Simulation summary

macedonite (TiPbO$_3$) by TASK (remark: doubtful: the result may have an error that comes from the set-up or the analysis) → effective mass of electrons 1.13 mₑ
ZnHg$_2$Mg$_2$Te$_5$ (R3m), R3m order with 12% unlike pairs by OFR2 → effective mass of electrons 0.05 mₑ
PtSrH$_4$ (Immm) by GGA-PBEsol → effective mass of electrons 0.26 mₑ
Zn$_2$CaO$_3$ (P3m1) by GGA-PBEsol → effective mass of electrons 0.23 mₑ
wurtzite CdS (P63mc), +1% uniaxial strain along [1-100] by HSE → effective mass of electrons 0.17 mₑ [expt.: unstrained CdS (wurtzite, P63mc): electron mass = 0.205 m_e (single crystal, exciton magneto-absorption)]
Ti$_3$Hf$_3$Y$_4$O$_{18}$ (Cm) by vdW-DF3-opt1 (remark: doubtful) → effective mass of electrons 1.15 mₑ
HgZnCuBSe$_4$ (I-4) by HSE → effective mass of electrons 0.13 mₑ
Ni$_4$SrBa$_3$O$_8$ (Imm2), +1% uniaxial strain along [001] by r²SCAN (remark: doubtful) → effective mass of electrons 4.90 mₑ
PbSnCdMgS$_4$ (I-4) by LMBJ → effective mass of electrons 0.63 mₑ
51R-SiC (R3m), +3.6% uniaxial strain along [0001] by GFN1-xTB (tight binding) → effective mass of electrons 0.60 mₑ [expt.: unstrained SiC (α, wurtzite, P63mc): electron mass = 0.6 m_e]
PtSSe (P6$_3$mc), on the lattice of HfSSe by rev-vdW-DF2 → effective mass of electrons 0.31 mₑ
AlNaSe$_2$ (I-42d), +1.6% uniaxial strain along [110], other dimensions held by HSE → effective mass of electrons 0.23 mₑ